DFT results

LaGaAl (No. 187) by DFT (r2SCAN) => calculated band gap 0.00 eV
ordered Mg0.5Hg0.5Te (No. 12) by r2SCAN-L => calculated band gap 0.26 eV
Mg2LaZnP3 (No. 194) by optB86b-vdW => calculated band gap 0.58 eV
ZrSi2-type HfGe2, uniaxial strain ε = +1% along [001] by HSE03+SOC => calculated band gap 0.00 eV; vs experiment: unstrained HfGe2 (Cmcm): band gap = 0 eV (a metal, no gap)
Y3CuSnS7 (No. 173) by hybrid DFT (HSE06) => calculated band gap 2.55 eV
Cd2OS (No. 156), 1 GPa by DFT (r2SCAN) => calculated band gap 0.00 eV
Nb3MoRu2 (No. 65), (001) biaxial strain, ε = -1.5% by DFT-PBEsol => calculated band gap 0.00 eV
ordered Ga0.5Sc0.5YN2 (No. 8) by DD-PBE0 => calculated band gap 1.60 eV
Zr2MoRh (No. 225) by DFT-PBEsol => calculated band gap 0.00 eV
SnPb4SeTe4 (No. 12) by hybrid DFT (HSE06) => calculated band gap 0.78 eV
Ta3VGa4 (No. 8) by DFT-PBEsol => calculated band gap 0.00 eV
SnGe2O6 (No. 46) by hybrid DFT (HSE06) => calculated band gap 4.17 eV
ordered Hf0.5Zr0.5O2 (No. 59), +2.25% shear deformation between [010] and [100] by HSEsol => calculated band gap 5.76 eV
TiCo5 (No. 65) by LDA (VWN) => calculated band gap 0.00 eV
CaYLiS3 (No. 12) by hybrid DFT (HSE06) => calculated band gap 2.45 eV
LaTiPd2 (P4/mmm), on the lattice of LaScPd2 by r2SCAN+SOC => calculated band gap 0.00 eV